With vdW-DF-cx, we obtain for ZnSnO2 [P21/m] a formation energy of -1.33 eV atom⁻¹.